## H2/CoSi2(111) (Si-terminated, Si precoverage 13.5 nm⁻²), cell cross-section 1.12 nm^2
rev-vdW-DF2 results
H-H bond length of the adsorbed species: 0.75 Å

## amorphous SiO2 film surface with an areal OH density of 4.1/nm², full inhibitor layer of phenylphosphonic acid (bound by PhPO3H2 + OH* → PC6H6O3* + H2O), grafting density 3.4 molecules/nm², 1.45 nm² simulation cell
r2SCAN+rVV10 results
remark: this method missed its lab check on layers' densities and losses; one patch of a glass that a learned potential made; the slab has a lower form
mean reaction energy per molecule: -0.78 eV
reaction energy for reinstating the most weakly bound molecule in the layer: -0.49 eV

## Pca2_1 ZrO2 (011) slab in vacuum (8 cation layers), c-axis polarization, 1 HCl added to each side of the slab, in-plane cell area 38 Å²
one-shot HSE06 on r2SCAN+rVV10 orbitals and geometries results
remark: not checked against measurements; includes the effect of the field from its faces' net charge; it may have no barrier to the lower form; only metastable
surface excess energy per unit area relative to the parent crystal and gaseous HCl at 0 K, averaged over both sides: 0.647 J/m²
excess energy over the bulk monoclinic (P21/c) polymorph and free HCl molecules at 0 K: 253.3 meV per cation

## W in place of one Ta atom 4.6 Å below the Ta(110) surface
r2SCAN+rVV10 on rescaled rev-vdW-DF2 geometries results
remark: the same calculation in rev-vdW-DF2 missed its lab check on pure metals
formation energy of substitutional W on the Ta site (referenced to the elemental solids): -0.21 eV

## SnO2 (P42/mnm) at a substitutional Cl doping level of 8.6×10²⁰/cm³ (1.56% of O positions), periodically repeated neutral impurities of C_2v symmetry, r2SCAN lattice of the pure host, spin-orbit coupling not included
HSE06 on r2SCAN geometries results
remark: this method missed its lab check; another form is close in energy, and other methods may prefer it
m_opt,∥c (undoped host, RBA, matched electron concentration): 0.316 mₑ
m_opt,⊥c (undoped host, RBA, matched electron concentration): 0.389 mₑ

## amorphous HfO2 film surface with an areal OH density of 6.7/nm², reaction [C2H5O]* + Hf(NMe2)4 → NMe2* + [C2H5O]Hf(NMe2)3 (Hf(NMe2)4 = tetrakis(dimethylamido)hafnium) at a full inhibitor layer of ethanol (bound by EtOH + OH* → C2H5O* + H2O; 5.9 per nm²), simulation cell cross-section 1.19 nm²
HSE06-D3(BJ)//r2SCAN+rVV10 results
remark: not checked against measurements; from a constrained structure, not a true saddle; one patch of a glass that a learned potential made
E_TS relative to the separated reactants: 1.71 eV
activation barrier relative to the adsorbed state: 2.63 eV

## GaMe3 adsorbed on Si(100)-(2×1), with one Cl on each dimer atom, coverage 0.85 per nm², intact
rev-vdW-DF2//r2SCAN+rVV10 results
remark: not checked against measurements; at best metastable, as a reacted form is lower in r2SCAN+rVV10
adsorption energy E_ads (negative = exothermic): -0.32 eV

## alpha-Al2O3 (R-3c), Ge on Al's site, charge +1, no free-carrier scattering, averaged over directions
HSE06 (partly with r2SCAN force constants) + T-matrix and Boltzmann transport results
remark: the same calculation in r2SCAN missed its lab check on dopants that give free carriers; the defect's scattering is probably a little low
κ_ph (T = 300 K, n_def = 1 × 10¹⁷ cm⁻³): 37.3 W m⁻¹ K⁻¹
phononic thermal conductivity at 300 K with 1 × 10¹⁸ defects per cubic centimeter: 37.3 W m⁻¹ K⁻¹
κ_ph (T = 300 K, n_def = 1 × 10¹⁹ cm⁻³): 36.7 W m⁻¹ K⁻¹
300 K lattice thermal conductivity at a defect density of 1E20 cm-3: 32.6 W m⁻¹ K⁻¹
phonon thermal conductivity at 300 K and a defect density of 1 × 10²¹ cm⁻³: 20.8 W m⁻¹ K⁻¹

## amorphous indium gallium zinc oxide with an atomic ratio of In:Ga:Zn = 3:1:2, Zn atom (bonded to 4 O; 2.30 Å from the defect) at interstitial H (charge -1; as a hydroxyl; nearest metals Zn at 2.3 Å, Zn at 2.5 Å, In at 2.8 Å, In at 2.8 Å and Zn at 2.9 Å)
r2SCAN results
remark: not checked against measurements; a learned potential made the glass; it may ionize in a larger cell; metals trap two of the electrons, and in HSE06 such forms are almost never as stable as charge +1; without the cell's charged background, about 0.2 eV higher per unit of positive charge; with the core hole its sign may differ
Zn 1s binding energy shift without final-state effects, relative to the Zn average in the defect-free film: 0.26 eV
initial-state Zn 1s core-level binding energy shift relative to the same atom in the defect-free structure: 0.14 eV

## Si0.5Ge0.5(100)-(2×1) precovered with 1 ML H (one per dimer atom), after adsorptive uptake of 19.6 O/nm², removal of one surface atom as SiO(g), 1.23 nm^2 surface supercell
RPBE//r2SCAN+rVV10 results
remark: not checked against measurements; a rebuilt layer, which a real surface needn't reach; an upper bound; one random arrangement of the alloy
E_removal (easiest site found, any ligands from the surface): 3.36 eV

## AlCl3 on bare beta-Ga2O3(010), molecularly adsorbed at 0.73 per nm²
RPBE-D3//r2SCAN+rVV10 results
remark: not checked against measurements; counts from the monomer, though the vapour can be largely dimers; the surface is metastable, as it has a lower form; at best metastable, as a reacted form is lower in r2SCAN+rVV10
adsorption energy E_ads (negative = exothermic): -2.76 eV

## reaction Mo(CH3NCH2)(N(CH3)2)* → Mo(N(CH3)2)* + CH3NCH2* on Si-terminated tetragonal MoSi2(112)
rev-vdW-DF2 results
remark: this method puts whole depositions too far uphill
reaction energy with each species adsorbed separately: 0.50 eV

## LuNiGe (lutetium nickel germanide) (Pnma), r2SCAN-relaxed structure, b < a < c
LAK + Boltzmann transport with a constant relaxation time results
remark: the same calculation in r2SCAN missed its lab check on Hall coefficients for a constant mean free path; so anisotropic that a polycrystal's value can lie far from the mean
ordinary Hall coefficient R_0 at 295 K in a weak field parallel to a (negative for electron-like carriers): 5.99 ×10⁻¹⁰ m³/C
ordinary low-field Hall coefficient R_H for B ∥ b at 295 K (negative for electrons): 0.560 ×10⁻¹⁰ m³/C
ordinary part of the weak-field Hall coefficient at 295 K for H//c (R_H < 0 if electron-like): 2.53 ×10⁻¹⁰ m³/C
direction-averaged initial slope dρ_H/dB of the ordinary Hall resistivity at 295 K (negative if electron-like): 3.03 ×10⁻¹⁰ m³/C

## N2H4 adsorbed on Mo(110) with a precoverage of 2.9 (CH3)3CN nm⁻², cell cross-section 1.75 nm^2
RPBE//rev-vdW-DF2 results
remark: the same calculation in rev-vdW-DF2 missed its lab check on clean surfaces
E_ads (negative if bound): 0.31 eV

## gas-phase dissociation Si(NMe2)(OEt)⁺ → Si(NMe2)⁺ + OEt
ωB97M-V//ωB97X-D3(BJ) results
remark: not checked against measurements; a structure keeps a stray imaginary mode
energy of dissociation at 0 K: 2.80 eV

## InGaZnO4 in the amorphous state, In atom (bonded to 5 O and 1 H; to 5 O without the defect; 2.39 Å from the defect) at an O vacancy holding two H (charge +2; as one H on metal and a hydroxyl; the missing O was bonded to 1 In, 1 Ga and 1 Zn; nearest metals Ga at 1.8 Å, In at 2.4 Å, Zn at 2.5 Å, Zn at 3.0 Å and Ga at 3.6 Å)
HSE06 on r2SCAN geometries results
remark: such values missed their lab check, which had only other elements; a learned potential made the glass
¹¹⁵In NMR quadrupolar coupling parameter C_Q: -345 MHz

## Ruddlesden-Popper Sr2TiO4 with 2 K for Sr and 2 Ta for Ti in 4 formula units, lowest arrangement found, stress-free, space group P4mm, the ideal Ruddlesden-Popper cell's axes a ≤ b
r2SCAN+rVV10 results
remark: not checked against measurements; functionals disagree on whether it's polar; includes local shifts around the defects
mean polar displacement Δ_Ti along a: 0.000 Å
average polar displacement of Ti along b: 0.000 Å
site-averaged Ti polar displacement δ_c: 0.027 Å

## the gas-phase reaction W(NMe2)6 + H2O → W(NMe2)5(OH) + HNMe2
ωB97M(2)//PBE0-D3(BJ) results
remark: not checked against measurements; the barrier from the reactants' complex may be much higher
H_TS − ΣH(separated reactants) at 298 K, one step: 191.6 kJ/mol

## amorphous indium gallium zinc oxide with an atomic ratio of In:Ga:Zn = 2:2:1, In atom (bonded to 5 O at 2.04 to 2.35 Å), melt-quench model no. 6, without defects
LAK on r2SCAN geometries results
remark: such values missed their lab check, which had only other elements; a learned potential made the glass
¹¹⁵In NMR quadrupolar coupling parameter C_Q: -335 MHz

## intermetallic LaZn2Al2 (I4/mmm), relaxed using the r2SCAN functional
r2SCAN + spin-orbit coupling results
Fermi velocity averaged over the Fermi surface: 8.13 ×10⁵ m/s

## H-terminated Ge(001)-(2×1), neutral As atom on Ge's site, periodic surface cell, 1.28 nm²
RPBE//r2SCAN+rVV10 results
remark: r2SCAN+rVV10 missed its lab check
segregation energy from layer 9 to the surface layer, negative if favorable: 0.08 eV
energy change on moving the atom from the ninth to the second layer: -0.15 eV
E_seg(9→3), inter-row site, negative = favourable: 0.01 eV
E_seg(9→3), site below a dimer row, negative = favourable: -0.15 eV
segregation energy from the ninth to the fourth atomic layer (between the dimer rows), negative if favourable: -0.03 eV
E(layer 4, under a dimer row) − E(layer 9): -0.08 eV

## (2×2)-O/Ru(0001) (0.25 ML, hcp hollow), C atom (in C4H10Ga; bonded to 2 H, C and Ga; one of 2 alike) of reacted GaEt3 (split into C4H10Ga (on Ru) and C2H5 (on Ru)), adsorbed at an areal density of 0.99/nm²
RPBE ΔSCF on r2SCAN+rVV10 geometries results
remark: its lab check passed, but had no case like this; other products may be lower
C 1s binding energy (referenced to the Fermi level, calibrated to one measured line): 283.34 eV

## amorphous In-Ga-Zn oxide (In:Ga:Zn = 2:1:1), H atom (neighbours Zn at 1.93 Å (which has 4 O), In at 2.12 Å (5 O), In at 2.19 Å (5 O); nearest O at 2.81 and 2.84 Å) at an O vacancy holding one H (charge +1; as H on metal; the missing O was bonded to 2 In and 2 Zn; nearest metals Zn at 2.0 Å, In at 2.2 Å, In at 2.2 Å, Zn at 2.5 Å and Zn at 3.5 Å)
r2SCAN results
remark: such values missed their lab check, which had only other elements; a learned potential made the glass
electric quadrupole coupling constant C_Q of the ²H nucleus: -0.021 MHz
asymmetry parameter of the nuclear quadrupole interaction: 0.55

## gas-phase reaction TaEtCl4 → TaEtCl3 + Cl
PBE0-D3(BJ) results
BDE_298: 374.6 kJ/mol
reaction entropy change at 298 K, 1 bar: 148 J/(mol K)

## zincblende CdS (F-43m), carbon interstitial
G0W0 from r2SCAN + r2SCAN relaxation energies results
remark: a lower state may be missing; an unsure finite-size correction; not converged with the cell's size; not checked against measurements
E(+4/+3) - E_VBM: 0.62 eV
E(+3/+1) - E_VBM: 0.97 eV

## the first intermediate in the aqueous cleavage of the Si-N bond of Si(OSiH3)2(OH)-NHSiH3 (a cluster model of silicon oxynitride) by HF, 3 further explicit waters, etchant at 1 mol/L, associative path; at this point: adduct
B3LYP-D4/C-PCM results
Si-N bond distance (bond to the leaving group): 1.752 Å
Si–F distance to the incoming group: 1.740 Å
∠(new ligand–central atom–leaving group): 91 deg

## polar orthorhombic (Pca21) HfO2 with Sc on 12.5% of the cation sites and F on 6.25% of the anion sites, stress-free, one quasi-random Hf28Sc4O60F4 cell, single domain, axis 1 the long one and 3 along the polarization as counted from fluorite
HSE06 results
remark: not checked against measurements
d33: -1.3 pm/V
d31: -4.0 pm/V
d32: -1.7 pm/V
d15: -4.2 pm/V
d24: 4.5 pm/V
effective thin-film piezoelectric constant d33,f, clamped in plane, along c: -2.78 pm/V

## N_O in a-In2O3, O site whose first shell was In at 2.15, 2.17, 2.20 and 2.33 Å, electron chemical potential at the CBM, atomic chemical potentials set by ½N2 and ½O2
DD-PBE0 results
remark: a learned potential made the glass; not checked against measurements, and a related check on crystals missed; one site in one model
ΔE_f (charge +1): 5.50 eV
ΔE_f (charge -1): 3.83 eV

## LaF3(0001) facet, reaction La* + 3 F* + iPrOH(g) → La vacancy + LaF2(OiPr)(g) + HF(g) at a top La atom (originally bonded to 9 F), 1.33 nm^2 surface supercell
rev-vdW-DF2//r2SCAN+rVV10 results
remark: r2SCAN+rVV10 missed its lab check on which materials etch
total reaction energy per atom removed: 5.92 eV

## Ti segregated at the fcc Cu Σ5 (310)[001] symmetric tilt GB, dopant on Cu site, 4.95 dopant atoms/nm²
r2SCAN + Landauer transport results
remark: this method missed its lab check on pure metals' clean boundaries; may not be converged
change in specific resistance relative to the clean grain boundary: 0.406 fΩ m²
areal resistance: 0.559 fΩ m²
⟨R⟩, average electron reflection probability: 39.0 %
Landauer G/A: 0.6979 ×10¹⁵ S/m²

## reaction of Si(OH)2F-F with aqueous H3O⁺ that breaks the Si-F bond by acid hydrolysis, 3 additional explicit water molecules, 1 M etchant, associative mechanism
r2SCAN-D4/SMD//B3LYP-D4 results
remark: this method missed its lab check; probably too high, as the hydronium must stay beside the bond
reactant-complex free energy at 25 °C, referenced to the free reactants: 26.2 kJ/mol
first transition-state free energy referenced to the reactants at infinite separation (silicon–oxygen bond formation, 25 °C): 57.3 kJ/mol
G_rel of the 1st intermediate (adduct, T = 25 °C, referenced to separated reactants): 45.6 kJ/mol
G(TS2, 2 H transfers) − G(separated reactants) at 25 °C: 80.3 kJ/mol
G_rel of intermediate 2 (adduct, 25 °C, reference: reactants at infinite separation): 49.9 kJ/mol
Gibbs free energy change from the isolated reactants to the third transition state (coupled Si-F cleavage and H transfer) at 25 °C: 78.4 kJ/mol

## pristine W(110), reaction Mo(CO)6 → Mo(CO)5* + CO* at a full inhibitor layer of trichloro(propyl)silane (bound by Si(nPr)Cl3 → SiC3H7* + 3 Cl*; 1.3 per nm²), simulation cell cross-section 1.48 nm²
r2SCAN+rVV10 results
remark: not checked against measurements; an unconfirmed saddle; the inhibitors move aside, over an unknown barrier
E_TS relative to the separated reactants: -3.11 eV
activation barrier relative to the adsorbed state: 0.40 eV
shift of the transition-state energy by the inhibitor, inhibited less uninhibited surface, each at its best site: 2.49 eV